crystal  symmetry  functional  energy of mixing from Li2SO4 and Li2SeO4 in the P21/c structure [meV/atom]
Li4SeSO8  P-1  PBEsol  2.564